Calculations on MnGaAl3 (space group Imma) with r2SCAN yield a slope of ln(magnetic moment) vs. ln(volume) of 2.30 and an incompressibility K of 83.8 GPa.
With r2SCAN, we obtain for ScZrTiIn (space group P4/nmm) a slope of ln(magnetic moment) vs. ln(volume) of 3.99 and an incompressibility K of 82.7 GPa.
With r2SCAN, we obtain for Sr2FeCuSn4 (space group Amm2) a slope of ln(magnetic moment) vs. ln(volume) of 0.62 and an incompressibility K of 51.6 GPa.
With r2SCAN, we obtain for V2WCo9 (space group R3m) a slope of ln(magnetic moment) vs. ln(volume) of 2.84 and an incompressibility K of 240 GPa.
With r2SCAN, we obtain for Gd2Cu2In (space group P4/mbm) a slope of ln(magnetic moment) vs. ln(volume) of 0.04 and an incompressibility K of 74.6 GPa.
Calculations on ZrFe6P4 (space group P-6m2) with r2SCAN yield a slope of ln(magnetic moment) vs. ln(volume) of 3.02 and an incompressibility K of 151 GPa.
Calculations on Ba2MnSbSe5 (space group Cmc21) with r2SCAN+rVV10 yield a slope of ln(magnetic moment) vs. ln(volume) of -0.26 and an incompressibility K of 37.3 GPa.
With r2SCAN, we obtain for NiPd4 (space group I4/mmm) a slope of ln(magnetic moment) vs. ln(volume) of 0.40 and an incompressibility K of 185 GPa.
With r2SCAN, we obtain for Mn2Pt3Cu3 (space group Pmmm) a slope of ln(magnetic moment) vs. ln(volume) of 0.37 and an incompressibility K of 180 GPa.
Calculations on Sc3CoAu2 (space group P4/mmm) with r2SCAN yield a slope of ln(magnetic moment) vs. ln(volume) of 1.45 and an incompressibility K of 110 GPa.
With r2SCAN, we obtain for Zr6CoCu (space group I4/mmm) a slope of ln(magnetic moment) vs. ln(volume) of 1.18 and an incompressibility K of 106 GPa.
Calculations on Fe3PdP8 (space group P2/m) with r2SCAN yield a slope of ln(magnetic moment) vs. ln(volume) of 2.30 and an incompressibility K of 162 GPa.
With r2SCAN+rVV10, we obtain for AgMnTe2 (space group P21/m) a slope of ln(magnetic moment) vs. ln(volume) of 0.40 and an incompressibility K of 37.9 GPa.
Calculations on YMn4P2 (space group P42/mnm) with r2SCAN yield a slope of ln(magnetic moment) vs. ln(volume) of 1.39 and an incompressibility K of 85.0 GPa.
Calculations on ScNb2Fe9 (space group R-3m) with r2SCAN yield a slope of ln(magnetic moment) vs. ln(volume) of 1.08 and an incompressibility K of 158 GPa.
Calculations on V2Sb (space group I4/mmm) with r2SCAN yield a slope of ln(magnetic moment) vs. ln(volume) of 1.67 and an incompressibility K of 88.2 GPa.
Calculations on Sc5ZnIn4 (space group P4/mmm) with r2SCAN yield a slope of ln(magnetic moment) vs. ln(volume) of 0.32 and an incompressibility K of 73.0 GPa.
Calculations on Yb3Pd4Ge4 (space group Immm) with r2SCAN yield a slope of ln(magnetic moment) vs. ln(volume) of -1.09.
With r2SCAN, we obtain for ScFeRu2C (space group P4/mmm) a slope of ln(magnetic moment) vs. ln(volume) of 1.11 and an incompressibility K of 216 GPa.
With r2SCAN, we obtain for La7Y2 (space group P-62m) a slope of ln(magnetic moment) vs. ln(volume) of 6.02 and an incompressibility K of 24.1 GPa.
With r2SCAN, we obtain for Sc2Sb (space group P4/nmm) a slope of ln(magnetic moment) vs. ln(volume) of 1.25 and an incompressibility K of 76.0 GPa.
Calculations on Zr4PdZn3 (space group P4/mmm) with r2SCAN yield a slope of ln(magnetic moment) vs. ln(volume) of 3.44 and an incompressibility K of 121 GPa.
Calculations on NiPt4Cu (space group P4/mmm) with r2SCAN yield a slope of ln(magnetic moment) vs. ln(volume) of 0.45 and an incompressibility K of 239 GPa.
With r2SCAN, we obtain for HfFeB4 (space group Cmmm) a slope of ln(magnetic moment) vs. ln(volume) of 10.9 and an incompressibility K of 226 GPa.